First-principles data

Task: estimate the PBEsol result for a two-dimensional (2D) nanosheet of Hf2 S6 Zr1 (in-plane strain: +2%, biaxial).
Answer: ionization energy 6.46 eV

Q: What does r2SCAN+rVV10 give for a two-dimensional (2D) nanosheet of Ba1 O2 Sn1 (remark: doubtful)?
A: The ionization energy is 4.43 eV.

Task: estimate the PBE+D3(BJ) result for a sheet of CaCdCl4.
Answer: ionization energy 8.05 eV

Q: What does LDA give for a two-dimensional (2D) nanosheet of elemental phosphorus (P)?
A: The ionization energy is 5.02 eV.